orthorhombic disilicon dinitride oxide (110)/orthorhombic AlGaN2(010) [wurtzite (10-10)] junction by r2SCAN+rVV10 => interface separation energy 1.74 J m⁻², shortest nearest-neighbor distance across the interface 1.77 angstrom, interface dipole 0.596 eV
cubic ScRh3(100)/tetragonal Rb2CaH4(001) junction by r2SCAN+rVV10 (remark: this method failed a lab check: work of separation) => interface separation energy 1.16 J m⁻²
tetragonal silver aluminum sulfide (110)/cubic zinc sulfide (110) junction by r2SCAN+rVV10 => interface separation energy 0.496 J m⁻², shortest nearest-neighbor distance across the interface 2.35 angstrom, interface dipole 0.335 eV
cubic hafnium nitride (100)/orthorhombic yttrium scandate (001) junction by r2SCAN+rVV10 (remark: this method failed a lab check: work of separation) => interface separation energy 2.32 J m⁻²
trigonal SrMg2Bi2(0001)/cubic gallium arsenide (111)B junction by r2SCAN+rVV10 => interface separation energy 1.26 J m⁻², shortest nearest-neighbor distance across the interface 2.59 angstrom, interface dipole -1.69 eV
cubic lead(110)/orthorhombic Ca3VN3(100) junction by r2SCAN+rVV10 (remark: this method failed a lab check: work of separation) => interface separation energy 0.725 J m⁻²
cubic copper(111)/hexagonal CaIn2P2(0001) junction by r2SCAN+rVV10 (remark: this method failed a lab check: work of separation) => interface separation energy 2.36 J m⁻²
P4/nmm SnO(001) on P42/nmc HfO2(100) by r2SCAN+rVV10 => interface separation energy 0.468 J m⁻², shortest nearest-neighbor distance across the interface 3.19 angstrom, interface dipole -0.0712 eV
hexagonal molybdenum diselenide (0001)/tetragonal zinc cyanamide (110) junction by r2SCAN+rVV10 => interface separation energy 0.302 J m⁻², shortest nearest-neighbor distance across the interface 3.12 angstrom, interface dipole -0.0532 eV
orthorhombic silicon diselenide (010)/hexagonal molybdenum ditelluride (0001) junction, fit 2 by r2SCAN+rVV10 => interface separation energy 0.224 J m⁻², shortest nearest-neighbor distance across the interface 3.75 angstrom, interface dipole -0.0918 eV
hexagonal lithium niobite (0001)/cubic cuprous oxide (111) junction by r2SCAN+rVV10 => interface separation energy 0.939 J m⁻², shortest nearest-neighbor distance across the interface 2.08 angstrom, interface dipole -2.74 eV
cubic sodium(110)/hexagonal LaGa2(10-11) junction by r2SCAN+rVV10 => interface separation energy 0.908 J m⁻², shortest nearest-neighbor distance across the interface 3.04 angstrom, work function of Na minus that of LaGa2 -0.776 eV
hexagonal tungsten mononitride (10-10)/orthorhombic lanthanum yttrium oxide (100) junction by r2SCAN+rVV10 (remark: this method failed a lab check: work of separation) => interface separation energy 1.81 J m⁻²
Imm2 Cu2GeTe3(010) on I41/amd Sn(100) by r2SCAN+rVV10 => interface separation energy 0.557 J m⁻², shortest nearest-neighbor distance across the interface 2.66 angstrom, work function of Cu2GeTe3 minus that of Sn 0.562 eV
antimony(0001)/lithium chloride (110) stack by r2SCAN+rVV10 (remark: this method failed a lab check: a work of adhesion's change between two substrates) => work of interfacial separation per unit area 0.230 J m⁻², work of adhesion (capped at twice the metal surface energy) 0.232 J m⁻², contact angle θ 103 °
silica(101) (P41212)/rhombohedral alumina(0001) junction, fit 2 by r2SCAN+rVV10 => interface separation energy 2.60 J m⁻², shortest nearest-neighbor distance across the interface 1.59 angstrom, interface dipole 2.66 eV
R-3m B(10-11) on P63/mmc BN(0001) by r2SCAN+rVV10 => interface separation energy 0.582 J m⁻², shortest nearest-neighbor distance across the interface 1.71 angstrom, interface dipole 1.12 eV
tetragonal barium trisulfide (101)/monoclinic zirconium molybdate (20-1) junction by r2SCAN+rVV10 => interface separation energy 0.551 J m⁻², shortest nearest-neighbor distance across the interface 2.58 angstrom, interface dipole -0.852 eV
hexagonal beryllium(10-11)/tetragonal lead titanate (100) junction by r2SCAN+rVV10 (remark: this method failed a lab check: work of separation) => interface separation energy 1.45 J m⁻²
trigonal BaMg2As2(10-11)/trigonal thulium oxysulfide (01-11) junction by r2SCAN+rVV10 => interface separation energy 0.796 J m⁻², shortest nearest-neighbor distance across the interface 1.97 angstrom, interface dipole -0.277 eV
cubic sodium(100)/cubic potassium(100) junction by r2SCAN+rVV10 => interface separation energy 0.273 J m⁻², shortest nearest-neighbor distance across the interface 3.63 angstrom, work function of Na minus that of K 0.471 eV
P63/mmc Mg(0001) on P-3m1 SnS2(0001) by r2SCAN+rVV10 (remark: this method failed a lab check: work of separation) => interface separation energy 2.89 J m⁻²
C2/m NbAs2(10-1) on P-6m2 WC(11-20) by r2SCAN+rVV10 => interface separation energy 2.14 J m⁻², shortest nearest-neighbor distance across the interface 1.96 angstrom, work function of NbAs2 minus that of WC 0.214 eV
orthorhombic disilicon dinitride oxide (110)/tetragonal magnesium tantalate (101) junction by r2SCAN+rVV10 => interface separation energy 2.33 J m⁻², shortest nearest-neighbor distance across the interface 1.62 angstrom, interface dipole 0.596 eV